Relaxed structures from a DFT study of interstitial O near the interface of amorphous La2O3 on amorphous SiO2

They can include metastable forms and reference structures, such as a clean host or a free molecule. Learned potentials proposed many of the starting structures, and made any amorphous part.

A periodic cell (La36O125Si35, charge +1, net moment 1 μB), relaxed in r2SCAN:
196
Lattice="11 0 0 0 11 0 0 0 26.0342" pbc="T T T"
Si 1.397 3.852 0.069
O 4.637 5.721 0.075
La 4.954 10.407 0.062
O 5.751 8.066 0.288
O 0.972 8.164 0.354
La 1.379 0.82 0.477
O 7.449 10.777 0.572
La 8.762 2.934 0.718
O 10.013 0.388 0.794
O 2.769 3.291 0.812
O 0.156 3.283 0.945
La 10.379 6.396 0.864
O 3.065 10.416 1.123
La 2.855 7.029 1.401
O 6.114 3.198 1.478
O 8.802 4.958 2.142
O 5.43 10.525 2.443
La 7.286 8.949 2.5
O 0.949 6.099 2.575
O 9.587 8.345 2.605
La 6.461 5.267 2.672
O 8.644 1.968 2.789
O 4.127 5.681 2.949
O 1.319 0.85 2.978
La 2.723 3.793 3.287
La 10.07 10.983 3.264
La 6.379 1.54 3.377
O 2.803 8.274 3.432
La 3.213 10.587 3.484
O 6.438 7.416 4.007
O 4.069 2.16 4.063
La 9.619 3.874 4.157
La 0.217 7.544 4.209
O 6.955 3.841 4.358
O 7.957 10.218 4.417
O 0.966 3.647 4.803
O 10.089 1.624 5.022
La 4.092 7.064 4.981
O 0.349 9.812 5.018
O 3.538 4.844 5.61
O 10.055 5.771 5.615
La 1.24 1.492 5.706
O 6.218 1.286 5.82
La 5.381 3.51 6.105
O 1.842 7.349 6.109
La 7.401 8.401 6.114
O 2.967 10.781 6.134
La 8.425 0.919 6.4
La 1.387 5.101 6.705
O 6.481 5.73 6.677
O 5.221 8.425 6.754
La 1.355 9.393 7.066
La 4.959 10.709 7.524
O 8.66 3.044 7.593
O 1.54 2.774 7.661
O 7.384 10.291 7.703
O 10.646 0.239 7.83
La 8.802 5.603 7.78
O 8.953 7.933 7.866
O 6.204 5.175 8.04
O 5.053 2.158 8.292
O 10.906 5.145 8.604
O 3.067 9.2 8.682
O 2.855 5.454 8.875
La 4.55 7.078 9.021
La 10.626 2.643 9.072
La 9.308 9.84 9.207
La 7.072 2.867 9.319
La 3.171 3.023 9.329
O 4.969 9.409 9.796
O 8.86 1.38 10.102
O 8.368 4.633 10.117
La 1.1 6.019 10.435
O 0.198 8.797 10.597
O 1.101 3.659 10.693
O 2.475 1.192 10.751
La 2.603 9.833 10.958
O 5.983 6.753 11.076
O 3.102 7.331 11.136
O 4.114 3.785 11.51
O 8.421 9.836 11.462
O 6.47 2.355 11.615
La 6.275 8.933 11.747
La 7.961 5.409 12.13
La 8.501 1.17 12.312
Si 5.328 3.169 12.415
La 1.944 2.588 12.515
O 4.652 10.531 12.488
O 10.583 6.284 12.635
La 10.232 8.79 12.721
La 4.185 6.13 12.761
O 0.007 1.455 13.07
O 5.947 4.468 13.149
O 1.875 5.077 13.127
O 8.825 3.422 13.228
O 1.509 9.754 13.165
O 4.531 2.1 13.402
O 8.104 7.639 13.351
Si 4.656 0.497 13.759
Si 0.523 5.652 13.806
O 5.616 7.744 13.887
O 9.48 10.706 14.073
Si 10.576 0.805 14.509
O 3.288 0.261 14.602
O 6.067 0.334 14.591
Si 7.066 7.764 14.605
Si 2.017 10.237 14.611
Si 9.427 3.535 14.717
O 10.732 4.524 14.68
O 0.93 6.875 14.863
O 0.824 0.117 15.315
O 9.892 2.081 15.303
O 3.483 6.349 15.398
O 2.493 8.912 15.429
O 7.315 9.159 15.4
O 8.248 4.131 15.673
O 7.358 6.597 15.695
Si 2.196 7.365 15.748
Si 6.668 10.539 15.896
O 5.611 4.75 16.161
Si 7.199 5.146 16.37
Si 4.199 5.405 16.58
O 7.781 0.415 16.676
O 3.079 4.292 16.937
O 5.421 10.261 16.886
O 2.049 7.29 17.361
O 0.944 2.891 17.736
O 4.455 6.399 17.832
Si 8.26 1.15 18.032
O 7.561 5.16 17.962
O 9.869 1.336 18.115
O 7.535 2.59 18.174
Si 2.364 3.522 18.172
Si 3.309 7.413 18.4
Si 5.165 9.871 18.43
O 3.89 8.898 18.497
O 3.396 2.361 18.608
Si 10.727 2.552 18.76
O 9.728 3.829 18.914
Si 8.105 3.938 18.883
O 6.509 9.151 19.031
O 4.818 0.214 19.265
O 7.84 0.335 19.353
O 1.976 4.523 19.395
Si 3.748 1.299 19.773
O 2.861 6.931 19.848
Si 7.593 9.892 19.997
O 0.347 2.176 20.219
O 9.041 9.184 20.227
O 2.408 0.532 20.252
O 7.572 4.045 20.406
Si 2.516 5.52 20.545
O 4.384 2.16 20.995
Si 1.082 0.999 21.072
O 3.863 4.824 21.102
O 0.025 10.793 21.147
O 0.35 8.2 21.216
Si 10.258 9.39 21.308
O 6.821 10.083 21.399
O 1.489 5.912 21.746
Si 4.386 3.515 21.871
Si 7.439 3.775 21.988
Si 1.347 7.463 22.266
O 2.885 8.045 22.276
O 8.017 2.315 22.446
O 5.868 3.81 22.414
O 1.617 1.515 22.515
O 8.151 4.956 22.81
O 9.556 9.386 22.754
Si 6.324 10.032 22.901
O 4.777 9.629 23.137
O 3.471 3.311 23.196
Si 3.894 8.307 23.491
O 6.409 0.495 23.592
Si 2.444 2.144 23.763
O 0.834 7.747 23.773
O 7.194 8.968 23.752
Si 7.595 1.599 23.852
O 4.921 7.121 23.866
Si 8.782 8.656 23.94
O 9.036 7.081 24
Si 8.355 5.625 24.265
O 8.838 0.806 24.549
O 1.349 2.921 24.701
O 3.379 1.283 24.767
O 1.002 10.312 24.762
O 7.04 2.671 24.893
O 3.066 8.618 24.866
O 6.93 5.918 25.027
Si 1.361 8.793 24.964
O 9.284 4.838 25.276
Si 5.58 6.783 25.34
O 9.223 9.257 25.374
La 4.896 3.445 25.633
O 1.431 5.43 25.919
Si 8.88 10.785 25.865

A periodic cell (La36O125Si35), relaxed in r2SCAN:
196
Lattice="11 0 0 0 11 0 0 0 26.0342" pbc="T T T"
O 4.619 5.728 0.045
Si 1.377 3.872 0.056
La 4.928 10.411 0.095
O 5.731 8.072 0.278
O 0.967 8.182 0.35
La 1.361 0.845 0.481
O 7.432 10.782 0.569
La 8.745 2.956 0.723
O 9.999 0.393 0.787
O 2.747 3.311 0.8
O 0.138 3.287 0.921
La 10.347 6.429 0.879
O 3.034 10.433 1.128
La 2.838 7.014 1.405
O 6.1 3.211 1.463
O 8.787 4.961 2.133
O 5.399 10.522 2.441
La 7.268 8.954 2.507
O 0.925 6.105 2.568
O 9.553 8.294 2.553
La 6.444 5.286 2.671
O 8.63 1.989 2.779
O 1.309 0.905 2.942
O 4.103 5.664 2.937
La 10.061 0.004 3.266
La 2.698 3.76 3.299
La 6.356 1.545 3.376
O 2.807 8.267 3.414
La 3.158 10.599 3.511
O 4.045 2.118 4.022
O 6.404 7.428 4.003
La 9.601 3.878 4.166
La 0.207 7.562 4.202
O 6.936 3.876 4.338
O 7.948 10.21 4.404
O 0.945 3.627 4.816
O 0.384 9.836 4.899
O 10.06 1.622 5.021
La 4.064 7.052 4.982
O 3.524 4.819 5.593
O 10.042 5.768 5.607
O 6.252 1.369 5.76
La 1.201 1.467 5.76
La 5.393 3.524 6.117
O 1.822 7.324 6.057
La 7.364 8.424 6.122
O 2.934 10.784 6.17
La 8.394 0.938 6.415
La 1.374 5.1 6.699
O 6.493 5.741 6.652
O 5.173 8.411 6.79
La 1.299 9.357 7.092
O 8.636 3.075 7.585
O 1.509 2.786 7.679
O 7.353 10.284 7.667
La 4.872 10.614 7.681
O 10.618 0.242 7.805
La 8.79 5.622 7.772
O 8.971 7.959 7.815
O 6.206 5.222 8.028
O 5.056 2.161 8.293
O 10.894 5.167 8.595
O 2.896 9.196 8.675
O 2.835 5.481 8.869
La 10.604 2.695 9.091
La 4.548 7.182 9.053
La 9.276 9.844 9.199
La 7.058 2.88 9.326
La 3.174 3.072 9.312
O 5.254 9.341 9.84
O 8.846 1.385 10.083
O 8.389 4.623 10.113
La 1.103 6.074 10.41
O 0.151 8.711 10.574
O 2.518 1.214 10.716
O 1.103 3.679 10.688
La 2.676 9.825 10.885
O 6.009 6.699 11.145
O 3.122 7.36 11.147
O 4.14 3.786 11.507
O 8.488 9.856 11.476
O 6.486 2.354 11.627
La 6.317 8.949 11.759
La 7.958 5.415 12.128
La 8.518 1.168 12.302
Si 5.343 3.168 12.425
La 1.966 2.584 12.483
O 4.661 10.542 12.481
O 10.614 6.272 12.623
La 10.264 8.783 12.705
La 4.223 6.135 12.755
O 0.015 1.471 13.062
O 1.535 9.778 13.128
O 8.826 3.42 13.24
O 5.962 4.453 13.179
O 1.902 5.056 13.151
O 4.54 2.103 13.409
O 8.151 7.616 13.387
Si 4.668 0.498 13.753
Si 0.542 5.641 13.799
O 5.641 7.708 13.94
O 9.492 10.717 14.075
Si 10.591 0.813 14.498
O 3.312 0.256 14.612
O 6.083 0.332 14.585
Si 7.099 7.752 14.624
Si 2.033 10.242 14.58
Si 9.438 3.536 14.721
O 10.736 4.534 14.688
O 0.939 6.871 14.857
O 0.844 0.121 15.296
O 9.918 2.087 15.31
O 3.493 6.353 15.401
O 2.496 8.913 15.404
O 7.34 9.16 15.409
O 8.264 4.124 15.695
O 7.4 6.608 15.74
Si 2.204 7.369 15.733
Si 6.685 10.538 15.886
O 5.628 4.763 16.171
Si 7.22 5.149 16.381
Si 4.213 5.417 16.578
O 7.792 0.423 16.669
O 3.096 4.3 16.942
O 5.438 10.267 16.883
O 2.053 7.305 17.35
O 0.948 2.905 17.731
O 4.459 6.409 17.835
Si 8.27 1.152 18.025
O 7.567 5.161 17.978
O 9.878 1.338 18.115
O 7.543 2.59 18.177
Si 2.37 3.532 18.168
Si 3.309 7.425 18.39
Si 5.171 9.878 18.423
O 3.892 8.909 18.49
O 3.391 2.361 18.602
Si 10.735 2.557 18.756
O 9.734 3.83 18.924
Si 8.111 3.936 18.889
O 6.507 9.152 19.036
O 4.824 0.22 19.26
O 7.847 0.335 19.343
O 1.98 4.529 19.394
Si 3.751 1.303 19.768
O 2.854 6.944 19.838
Si 7.592 9.898 19.995
O 0.36 2.178 20.212
O 9.037 9.185 20.224
O 2.416 0.53 20.252
O 7.572 4.041 20.408
Si 2.518 5.533 20.54
O 4.385 2.173 20.984
Si 1.087 0.999 21.067
O 3.869 4.839 21.091
O 0.028 10.793 21.131
O 0.336 8.198 21.215
Si 10.252 9.396 21.306
O 6.824 10.104 21.395
O 1.49 5.92 21.741
Si 4.383 3.526 21.863
Si 7.436 3.778 21.99
Si 1.34 7.47 22.267
O 2.873 8.06 22.264
O 8.014 2.319 22.444
O 5.863 3.817 22.409
O 1.613 1.516 22.51
O 9.547 9.411 22.748
O 8.146 4.963 22.803
Si 6.311 10.053 22.894
O 4.763 9.646 23.103
O 3.456 3.323 23.176
Si 3.883 8.329 23.479
O 6.389 0.515 23.581
O 7.181 8.988 23.743
Si 2.433 2.159 23.758
O 4.91 7.143 23.848
O 0.828 7.758 23.771
Si 7.582 1.608 23.853
Si 8.769 8.673 23.93
O 9.023 7.098 23.96
Si 8.346 5.646 24.254
O 8.82 0.803 24.541
O 1.336 2.944 24.681
O 0.989 10.327 24.749
O 3.369 1.304 24.762
O 7.031 2.688 24.884
O 3.058 8.642 24.852
O 6.92 5.946 25.006
Si 1.353 8.811 24.963
O 9.272 4.865 25.27
Si 5.563 6.796 25.324
O 9.207 9.262 25.368
La 4.878 3.447 25.641
O 1.407 5.449 25.905
Si 8.863 10.791 25.865

A periodic cell (La36O125Si35, charge +1, net moment 1 μB), relaxed in r2SCAN:
196
Lattice="11 0 0 0 11 0 0 0 26.0342" pbc="T T T"
Si 1.453 3.852 0.004
La 4.798 10.479 0.048
O 4.737 5.718 0.161
O 5.69 8.136 0.227
O 0.886 8.076 0.401
La 1.296 0.848 0.45
O 7.348 10.888 0.49
O 9.907 0.433 0.81
La 8.674 2.927 0.765
O 2.755 3.25 0.814
O 0.12 3.47 0.847
La 10.469 6.105 0.832
O 2.929 10.431 1.147
O 6.099 3.147 1.448
La 2.913 7.035 1.357
O 8.778 4.923 2.172
La 7.195 9.076 2.306
O 5.328 10.58 2.42
O 1.068 6.033 2.527
La 6.382 5.237 2.612
O 1.276 1.064 2.863
O 8.585 2.064 2.862
O 4.054 5.663 2.969
O 9.432 8.422 3.107
La 10.051 0.101 3.29
La 2.567 3.825 3.326
O 2.793 8.291 3.38
La 6.346 1.484 3.473
La 3.027 10.701 3.53
O 6.398 7.403 3.663
La 0.476 7.676 4.056
O 3.907 2.166 4.19
O 7.858 10.449 4.195
La 9.382 3.887 4.377
O 6.808 3.934 4.465
O 0.634 9.968 4.795
O 0.817 3.866 4.921
La 4.182 7.107 4.919
O 10.068 1.649 5.083
La 8.096 8.038 5.421
O 3.565 4.975 5.683
O 9.378 6.023 5.678
O 6.26 1.218 5.854
La 1.216 1.644 5.863
O 1.798 7.46 6.061
La 5.258 3.429 6.19
O 2.915 10.813 6.254
La 8.509 0.588 6.414
O 5.808 8.565 6.352
La 1.425 5.232 6.83
O 6.055 7.167 6.811
O 9.347 9.229 6.972
La 1.163 9.502 7.01
La 5.059 10.741 7.437
O 8.691 3.058 7.485
O 1.575 2.966 7.694
O 10.882 0.516 7.805
La 8.509 5.409 7.939
O 4.854 1.929 8.219
O 6.096 4.666 8.185
O 7.312 0.142 8.432
O 10.796 5.329 8.586
O 3.542 8.932 8.697
O 2.834 5.408 8.891
La 4.793 6.589 9.045
La 10.584 2.778 9.117
La 7.041 2.454 9.191
La 9.385 10.087 9.311
La 3.178 2.965 9.387
O 4.731 9.22 9.549
O 8.503 4.296 10.078
O 9.17 1.319 10.271
La 1.105 6.023 10.49
O 0.303 8.948 10.543
O 1.143 3.678 10.719
O 2.526 1.118 10.809
La 2.602 9.744 10.976
O 5.971 6.572 11.126
O 3.069 7.263 11.243
O 4.132 3.768 11.529
O 6.511 2.338 11.551
La 6.397 8.791 11.648
O 8.439 9.886 11.552
La 8.004 5.294 11.994
La 8.542 1.174 12.399
Si 5.378 3.134 12.383
O 4.813 10.455 12.371
La 1.99 2.547 12.547
O 10.655 6.261 12.667
La 10.227 8.761 12.707
La 4.202 6.072 12.834
O 0.06 1.447 13.11
O 6.001 4.405 13.154
O 1.907 4.996 13.233
O 1.533 9.682 13.168
O 4.606 2.017 13.338
O 8.883 3.425 13.253
O 8.111 7.594 13.293
Si 4.756 0.409 13.656
O 5.642 7.761 13.842
Si 0.556 5.619 13.865
O 9.581 10.651 14.126
O 3.382 0.157 14.483
O 6.14 0.264 14.543
Si 10.649 0.783 14.542
Si 7.09 7.724 14.561
Si 2.075 10.194 14.592
Si 9.453 3.516 14.753
O 10.73 4.535 14.763
O 0.959 6.856 14.905
O 0.94 0.134 15.316
O 9.922 2.05 15.321
O 3.519 6.354 15.441
O 7.37 9.095 15.397
O 2.523 8.897 15.463
O 7.359 6.534 15.633
O 8.242 4.055 15.701
Si 2.219 7.354 15.783
Si 6.696 10.472 15.869
O 5.604 4.717 16.177
Si 7.2 5.104 16.349
Si 4.205 5.382 16.612
O 7.765 0.361 16.704
O 5.417 10.187 16.824
O 3.062 4.282 16.94
O 2.061 7.268 17.395
O 0.931 2.864 17.733
O 7.566 5.146 17.942
O 4.456 6.349 17.887
Si 8.244 1.117 18.047
O 9.855 1.299 18.124
O 7.526 2.563 18.177
Si 2.338 3.522 18.173
Si 3.318 7.384 18.433
Si 5.167 9.847 18.38
O 3.902 8.869 18.509
O 3.379 2.376 18.627
Si 10.717 2.519 18.756
O 9.722 3.797 18.916
Si 8.1 3.922 18.862
O 6.518 9.144 18.986
O 4.817 0.21 19.184
O 7.832 0.326 19.391
O 1.929 4.535 19.383
Si 3.755 1.276 19.745
O 2.862 6.921 19.888
Si 7.556 9.874 20.005
O 2.421 0.498 20.231
O 0.352 2.139 20.211
O 8.995 9.164 20.279
O 7.559 4.058 20.38
Si 2.487 5.5 20.552
Si 1.089 0.953 21.046
O 4.41 2.109 20.981
O 3.818 4.763 21.091
O 0.032 10.747 21.128
O 0.29 8.154 21.257
Si 10.227 9.371 21.336
O 6.714 10.022 21.376
Si 4.389 3.471 21.847
O 1.477 5.89 21.77
Si 7.429 3.801 21.959
Si 1.306 7.435 22.298
O 2.824 8.066 22.312
O 8.011 2.346 22.425
O 5.859 3.821 22.385
O 1.622 1.452 22.499
O 8.127 5.003 22.767
O 9.553 9.417 22.799
Si 6.285 10.004 22.902
O 3.499 3.236 23.188
O 4.741 9.614 23.22
O 6.412 0.484 23.545
Si 3.826 8.3 23.538
Si 2.453 2.086 23.736
O 7.17 8.922 23.714
Si 7.572 1.614 23.816
O 0.792 7.693 23.811
O 4.817 7.078 23.896
O 9.064 7.092 24.022
Si 8.758 8.661 23.958
Si 8.341 5.647 24.231
O 8.832 0.838 24.507
O 1.369 2.884 24.67
O 3.352 1.211 24.76
O 0.89 10.25 24.824
O 6.996 2.672 24.861
O 2.99 8.608 24.914
O 6.929 5.987 24.983
Si 1.275 8.736 25.019
O 9.221 4.792 25.232
Si 5.573 6.809 25.335
O 9.115 9.287 25.412
La 4.887 3.437 25.629
O 1.574 5.42 25.803
Si 8.803 10.844 25.831

A periodic cell (La36O125Si35, charge +2), relaxed in HSE06:
196
Lattice="11 0 0 0 11 0 0 0 26.0342" pbc="T T T"
Si 1.435 3.81 0.012
La 4.849 10.471 0.015
O 4.696 5.735 0.144
O 0.905 8.049 0.326
O 5.667 8.137 0.269
La 1.296 0.802 0.437
O 7.365 10.81 0.503
O 9.902 0.436 0.839
La 8.672 2.908 0.799
O 2.739 3.23 0.833
O 0.103 3.426 0.847
La 10.485 6.104 0.772
O 2.99 10.429 1.114
La 2.878 7.076 1.326
O 6.07 3.229 1.488
O 8.804 4.916 2.187
La 7.217 9.146 2.412
O 1.047 6.079 2.499
O 5.367 10.66 2.458
La 6.411 5.336 2.573
O 1.225 0.907 2.853
O 8.495 2.03 2.914
O 4.07 5.723 2.943
O 9.488 8.572 2.921
La 10.044 0.068 3.311
La 2.601 3.923 3.299
La 6.214 1.667 3.439
O 2.738 8.323 3.353
La 3.074 10.687 3.448
O 6.42 7.437 3.737
La 0.379 7.686 4.037
O 3.816 2.174 4.093
La 9.388 3.976 4.333
O 6.79 4.043 4.424
O 7.939 10.28 4.522
O 0.85 3.921 4.893
La 4.102 7.127 4.864
O 0.529 9.889 4.896
O 10.139 1.729 5.05
O 9.326 6.089 5.613
La 7.877 8.088 5.602
La 1.267 1.69 5.72
O 3.555 4.962 5.661
O 6.222 1.401 5.828
O 1.778 7.412 6.026
La 5.352 3.626 6.238
O 2.959 10.911 6.199
O 5.55 8.662 6.303
La 8.475 0.89 6.37
La 1.463 5.219 6.823
O 5.757 7.299 6.779
La 1.397 9.493 6.992
La 5.092 10.885 7.39
O 8.698 3.085 7.499
O 10.612 10.965 7.644
O 1.43 2.869 7.703
O 8.606 8.093 7.866
La 8.613 5.701 7.962
O 4.9 2.077 8.233
O 6.2 4.825 8.163
O 7.333 0.169 8.293
O 10.86 5.411 8.621
O 3.466 9.027 8.718
O 2.879 5.383 8.868
La 4.791 6.651 9.064
La 7.063 2.611 9.179
La 10.507 2.964 9.191
La 9.236 9.96 9.207
La 3.103 2.932 9.357
O 4.681 9.306 9.489
O 8.562 4.433 10.112
O 9.144 1.372 10.217
La 1.189 6.096 10.497
O 0.357 8.706 10.637
O 1.143 3.713 10.728
O 2.491 1.105 10.788
O 6.183 6.678 11.041
La 2.611 9.757 10.989
O 3.236 7.233 11.216
O 6.529 2.322 11.521
O 4.14 3.74 11.476
O 8.432 9.784 11.484
La 6.369 8.806 11.782
La 8.024 5.281 12.081
La 8.58 1.16 12.322
Si 5.378 3.105 12.333
O 4.752 10.434 12.421
La 1.987 2.561 12.525
O 10.671 6.256 12.645
La 10.266 8.75 12.719
La 4.223 6.032 12.86
O 0.084 1.47 13.113
O 5.993 4.396 13.085
O 1.936 5.025 13.207
O 1.54 9.695 13.158
O 4.601 2.013 13.309
O 8.859 3.377 13.258
O 8.145 7.578 13.328
Si 4.723 0.417 13.687
Si 0.569 5.614 13.844
O 5.684 7.678 13.868
O 9.577 10.673 14.046
O 3.343 0.193 14.508
Si 10.644 0.782 14.523
O 6.103 0.26 14.562
Si 7.13 7.706 14.603
Si 2.062 10.191 14.595
Si 9.459 3.492 14.747
O 10.745 4.5 14.699
O 0.96 6.838 14.896
O 0.897 0.089 15.313
O 9.928 2.037 15.32
O 3.516 6.327 15.424
O 2.529 8.875 15.423
O 7.362 9.114 15.377
O 8.268 4.076 15.69
O 7.417 6.549 15.693
Si 2.224 7.338 15.772
Si 6.688 10.482 15.885
O 5.636 4.742 16.161
Si 7.232 5.105 16.379
Si 4.222 5.373 16.607
O 7.766 0.374 16.694
O 5.428 10.18 16.847
O 3.102 4.256 16.94
O 2.074 7.268 17.378
O 0.949 2.852 17.73
O 4.468 6.357 17.861
Si 8.26 1.109 18.049
O 7.589 5.122 17.966
O 9.869 1.294 18.12
O 7.547 2.553 18.203
Si 2.364 3.491 18.166
Si 3.328 7.379 18.421
Si 5.178 9.832 18.402
O 3.909 8.86 18.51
O 3.391 2.333 18.609
Si 10.739 2.505 18.758
O 9.747 3.782 18.926
Si 8.129 3.904 18.893
O 6.526 9.119 18.994
O 4.831 0.188 19.211
O 7.848 0.294 19.372
O 1.967 4.503 19.374
Si 3.761 1.256 19.75
O 2.877 6.894 19.865
Si 7.585 9.844 19.992
O 2.43 0.481 20.239
O 0.371 2.119 20.209
O 9.029 9.143 20.241
O 7.601 4.048 20.411
Si 2.506 5.48 20.537
O 4.401 2.108 20.977
Si 1.101 0.937 21.052
O 3.829 4.756 21.102
O 0.038 10.74 21.137
O 0.341 8.157 21.199
Si 10.255 9.348 21.303
O 6.769 9.994 21.374
O 1.491 5.882 21.741
Si 4.391 3.46 21.851
Si 7.434 3.811 21.988
Si 1.345 7.434 22.244
O 2.871 8.044 22.276
O 5.86 3.803 22.386
O 1.639 1.436 22.504
O 8.025 2.38 22.497
O 8.086 5.036 22.8
O 9.572 9.346 22.76
Si 6.328 9.984 22.892
O 3.506 3.224 23.195
O 4.78 9.605 23.201
O 6.448 0.46 23.54
Si 3.86 8.295 23.505
Si 2.468 2.066 23.74
O 0.821 7.704 23.748
O 7.203 8.909 23.721
Si 7.566 1.614 23.857
O 4.855 7.089 23.895
Si 8.791 8.644 23.956
O 9.084 7.075 24.096
Si 8.321 5.647 24.271
O 8.831 0.865 24.561
O 1.377 2.843 24.683
O 3.378 1.209 24.768
O 0.921 10.248 24.808
O 6.941 2.618 24.929
O 3.01 8.608 24.869
Si 1.301 8.73 24.959
O 6.93 6.004 25.052
O 9.181 4.758 25.259
Si 5.563 6.826 25.352
O 9.176 9.305 25.378
La 4.855 3.461 25.645
O 1.55 5.377 25.81
Si 8.82 10.827 25.847

A periodic cell (La36O125Si35, charge +2), relaxed in HSE06:
196
Lattice="11 0 0 0 11 0 0 0 26.0342" pbc="T T T"
La 4.913 10.45 0.011
Si 1.424 3.8 0.07
O 4.608 5.76 0.074
O 0.935 8.079 0.315
O 5.715 8.112 0.273
La 1.343 0.776 0.472
O 7.406 10.821 0.529
La 8.697 2.923 0.744
O 9.954 0.436 0.825
La 10.472 6.186 0.759
O 2.752 3.223 0.859
O 0.112 3.378 0.918
O 3.051 10.399 1.114
La 2.848 7.058 1.368
O 6.116 3.266 1.543
O 8.832 4.987 2.141
La 7.258 9.062 2.427
O 5.429 10.623 2.435
O 0.963 6.104 2.547
La 6.525 5.328 2.718
O 8.606 2.057 2.846
O 1.286 0.807 2.941
O 4.145 5.73 2.925
O 9.541 8.613 2.88
La 10.044 0.04 3.303
La 2.798 3.823 3.3
La 6.358 1.589 3.45
O 2.737 8.307 3.398
La 3.211 10.635 3.424
O 6.504 7.483 3.903
O 3.997 2.075 4.032
La 9.706 3.942 4.14
La 0.276 7.614 4.16
O 7.87 10.444 4.407
O 6.946 4.037 4.522
O 1.034 3.7 4.792
La 4.09 7.1 4.867
O 10.127 1.712 5.048
O 0.369 9.843 5.117
O 3.601 4.894 5.606
O 10.065 5.794 5.628
La 1.282 1.537 5.694
O 6.221 1.429 5.894
La 7.633 8.592 5.927
O 1.874 7.392 6.1
La 5.418 3.642 6.246
O 2.982 10.849 6.227
O 5.253 8.769 6.278
La 8.472 1.081 6.434
La 1.436 5.129 6.709
O 5.644 7.503 6.88
La 1.425 9.419 7.043
La 5.069 10.935 7.428
O 1.555 2.798 7.639
O 8.715 3.136 7.629
O 7.442 10.344 7.608
O 10.665 0.292 7.825
La 8.873 5.684 7.794
O 9.032 8.005 7.752
O 6.189 4.953 8.133
O 5.06 2.123 8.34
O 10.929 5.206 8.592
O 3.511 9.083 8.767
O 2.877 5.328 8.89
La 10.622 2.658 9.05
La 4.716 6.69 9.101
La 9.341 9.887 9.15
La 3.151 2.921 9.346
La 7.056 3.068 9.334
O 4.702 9.347 9.574
O 8.903 1.396 10.074
O 8.465 4.742 10.174
La 1.16 5.92 10.479
O 0.262 8.889 10.546
O 1.121 3.6 10.687
O 2.483 1.096 10.773
La 2.567 9.764 10.987
O 6.039 6.707 11.136
O 3.127 7.223 11.179
O 8.389 9.792 11.38
O 4.113 3.756 11.498
O 6.492 2.369 11.586
La 6.316 8.851 11.786
La 8.517 1.172 12.239
La 7.998 5.388 12.198
Si 5.333 3.14 12.397
O 4.711 10.468 12.437
La 1.96 2.537 12.519
O 10.606 6.295 12.653
La 10.221 8.788 12.658
La 4.184 6.083 12.846
O 0.03 1.435 13.046
O 5.931 4.435 13.148
O 1.864 5.029 13.13
O 1.499 9.665 13.144
O 8.822 3.373 13.225
O 8.093 7.683 13.335
O 4.546 2.036 13.352
Si 4.671 0.434 13.714
Si 0.524 5.624 13.823
O 5.636 7.733 13.894
O 9.49 10.679 13.988
O 3.274 0.195 14.507
Si 10.578 0.767 14.466
O 6.049 0.27 14.586
Si 7.082 7.759 14.623
Si 2.007 10.173 14.584
Si 9.425 3.483 14.714
O 10.71 4.493 14.663
O 0.943 6.811 14.9
O 0.817 0.06 15.268
O 9.901 2.029 15.277
O 3.492 6.315 15.424
O 2.487 8.866 15.416
O 7.312 9.134 15.447
O 7.406 6.548 15.644
O 8.246 4.078 15.664
Si 2.2 7.325 15.776
Si 6.652 10.521 15.917
O 5.629 4.748 16.171
Si 7.224 5.117 16.364
Si 4.212 5.374 16.61
O 7.754 0.42 16.684
O 5.402 10.252 16.899
O 3.104 4.251 16.955
O 2.062 7.269 17.383
O 0.953 2.85 17.747
O 7.603 5.15 17.945
O 4.461 6.371 17.853
Si 8.251 1.14 18.046
O 9.859 1.319 18.124
O 7.543 2.585 18.204
Si 2.368 3.489 18.185
Si 3.32 7.386 18.422
Si 5.162 9.85 18.442
O 3.897 8.868 18.511
O 3.394 2.334 18.637
Si 10.734 2.522 18.771
O 9.75 3.808 18.921
Si 8.132 3.936 18.888
O 6.515 9.129 19.014
O 4.81 0.182 19.286
O 7.828 0.313 19.356
O 1.965 4.507 19.385
Si 3.743 1.266 19.795
O 2.877 6.896 19.866
Si 7.592 9.864 19.987
O 0.351 2.144 20.229
O 9.045 9.176 20.219
O 2.402 0.5 20.269
O 7.603 4.079 20.406
Si 2.498 5.488 20.547
O 4.375 2.12 21.022
Si 1.083 0.973 21.089
O 3.812 4.767 21.131
O 0.358 8.196 21.189
O 0.016 10.78 21.186
Si 10.255 9.37 21.304
O 6.806 10.018 21.384
O 1.472 5.904 21.738
Si 4.381 3.478 21.888
Si 7.433 3.829 21.983
Si 1.35 7.458 22.237
O 2.882 8.049 22.264
O 5.862 3.822 22.382
O 1.636 1.484 22.529
O 8.025 2.396 22.491
O 9.553 9.325 22.749
O 8.093 5.049 22.797
Si 6.332 10.013 22.89
O 3.512 3.251 23.244
O 4.78 9.635 23.165
O 6.444 0.486 23.543
Si 3.882 8.311 23.483
O 0.827 7.731 23.741
O 7.194 8.951 23.749
Si 2.472 2.087 23.78
Si 7.57 1.632 23.856
O 4.908 7.13 23.863
Si 8.778 8.657 23.965
O 9.042 7.087 24.131
Si 8.309 5.641 24.278
O 8.834 0.883 24.566
O 1.372 2.847 24.731
O 3.384 1.217 24.794
O 0.965 10.273 24.8
O 6.949 2.64 24.927
O 3.039 8.611 24.852
Si 1.336 8.752 24.947
O 6.899 5.938 25.057
O 9.211 4.77 25.245
Si 5.555 6.817 25.341
O 9.203 9.32 25.373
La 4.884 3.49 25.701
O 1.519 5.37 25.877
Si 8.851 10.839 25.854
